DFT results

According to DFT (r2SCAN), a Zn atom (bonded to 4 O; 3.79 Å from the defect) at interstitial H (charge -1; as a hydroxyl; nearest metals Zn at 2.5 Å, Zn at 2.5 Å, Zn at 3.2 Å, Ga at 3.6 Å and In at 3.6 Å) in InGaZnO4 in a low-density amorphous state at 4.75 g/cm³ (remark: such values missed their lab check; a learned potential made the glass; metals trap two of the electrons, and in HSE06 such forms are almost never as stable as charge +1) has a QCC C_Q for Zn-67 of -25.5 MHz and a quadrupolar asymmetry of 0.29. According to rev-vdW-DF2, atomic P on the ferromagnetic Co(0001) surface (phosphorus coverage of 2.1 nm⁻², most stable position) has a maximum atomic displacement d_max in the host of 0.07 Å and an elastic energy of the host crystal of 0.08 eV. At the r2SCAN-D4//ωB97X-D3(BJ) level, gaseous IrBr2 (name: iridium dibromide) (remark: not checked against measurements) shows a vertical ionization energy of 9.38 eV, a vertical electron affinity of 2.88 eV, an electron affinity E(optimized neutral) − E(optimized anion) of 2.96 eV and a vertical photodetachment energy of the anion of 3.07 eV. At the r2SCAN-D4//ωB97X-D3(BJ) level, gaseous Lu(OH) (name: hydroxolutetium) (remark: not checked against measurements) shows a vertical ionization energy of 6.45 eV and an adiabatic ionization energy (AIE) of 6.39 eV. According to scalar-relativistic r2SCAN, an isolated Ni⁰–Xe⁰ atom pair (screened-to-unscreened ratio of the internuclear potential, for the lowest state found) (remark: not checked against measurements) has a φ(r = 0.3 Å) of 0.127, a φ(r = 0.35 Å) of 0.0995, a φ(r = 0.4 Å) of 0.0799, a φ(r = 0.45 Å) of 0.0639, a φ(r = 0.5 Å) of 0.0506 and a φ(r = 0.6 Å) of 0.0330. According to r2SCAN on HSE06 geometries, interstitial Ti in diamond cubic Si (Fd-3m) (charge +1, spin 3/2, about Td symmetry, nucleus: Ti with 10 Si at 2.47 to 2.77 Å, part of the defect and with the most spin) has an integrated spin magnetization in the atom's Voronoi volume of 1.467 electrons. At the HSE06 on r2SCAN geometries level, an O atom (bonded to 3 Ga; 2.38 Å from the defect) at interstitial H (charge +1; as a hydroxyl; nearest metals Ga at 2.3 Å, Zn at 2.6 Å, Ga at 2.9 Å, In at 3.1 Å and Ga at 3.2 Å) in amorphous mixed oxide of indium, gallium and zinc in the atomic proportions 2:2:1 (remark: such values missed their lab check; a learned potential made the glass; includes a lasting rearrangement of the glass) shows a nuclear quadrupole coupling constant C_Q of ¹⁷O of 4.66 MHz. At the binary-encounter-Bethe (BEB) theory on Hartree-Fock orbitals with an ωB97M-V threshold level, gaseous MoCpH (name: (cyclopentadienyl)hydridomolybdenum) (remark: not checked against measurements; Hartree-Fock's electronic state may differ from DFT's; a ground state's spin is unsure) shows a kiz (Maxwellian, Te = 2 eV) of 1.1e-15 m³/s, a kiz (Maxwellian, Te = 3 eV) of 6.4e-15 m³/s, a kiz (Maxwellian, Te = 5 eV) of 3.1e-14 m³/s and a kiz (Maxwellian, Te = 10 eV) of 1.3e-13 m³/s.